Calculations on a recoiling N atom in BN (hexagonal BN structure, bonded to 3 B, 192-atom cell at 0 K, at r2SCAN+rVV10's lattice, kicked along [1 -0.55 -0.45 -0.43], 45° from pointing at a bonded neighbour, on a line that passes 0.6 Å from the N atom 5.0 Å ahead, one trajectory after a recoil of 24.8 eV) with r²SCAN (remark: not checked against measurements) yield a potential energy over the perfect crystal's (at the trajectory's highest frame) of 18.49 eV.